r2SCAN with HSE06 band edges predicts that Br on the Te site in RuTe2 [Pa-3] has an ε(+/0) − E_v of 0.73 eV and an E_c − ε(+/0) of 0.01 eV. DD-RSH-CAM predicts that S on the P site in LaP3Si [P2_1/c] (crystallographic site 4e, x/a = 0.32, y/b = 0.71, z/c = 0.74) has an ε(+/0) − E_v of 1.19 eV and an E_c − ε(+/0) of 0.02 eV. DFT (r2SCAN) predicts that the P-O pair (P_Si–O_N) in beta-N4Si3 (remark: the host may rearrange around O_N(-1)) has an E_b (O_N⁻ + P_Si⁺ -> (O_N–P_Si)⁰, energy released on pairing) of 3.05 eV and an E_b (O_N⁻ + P_Si⁻ -> (O_N–P_Si)²⁻, energy released on pairing) of 2.00 eV. r2SCAN with HSE06 band edges predicts that the O self-interstitial in BaBe2O7Si2 [Pmn2_1] has an ε(−/2−) − E_v of 3.51 eV and an E_c − ε(−/2−) of 4.13 eV. r2SCAN with HSE06 band edges gives Ga on Ge's site in GeTa2O6 [Cc] (in the growth that favours it most) a defect formation energy at mid-gap of 1.56 eV. hybrid DFT (HSE06) predicts that the As-Ag pair (As_Te–Ag_Cd) in zincblende CdTe (remark: the host may rearrange around Ag_Cd–As_Te(0)) has an ε(2+/0) − E_v of 0.24 eV, an E_c − ε(2+/0) of 1.28 eV, an ε(0/−) − E_v of 0.53 eV and an E_c − ε(0/−) of 0.99 eV. hybrid DFT (HSE06) predicts that a B2O6SrTi(01-12) slab [R-3] (outermost layer half a layer of O, subsurface B, O, half a layer of O and SrTi, from the bulk band edges) has an ionization energy of 8.38 eV. r2SCAN+U gives a configurationally random alloy of FeInO3 [R-3c] an average first-neighbour Fe–O interatomic distance of 2.07 Å and an average first-neighbour In–O interatomic distance of 2.17 Å.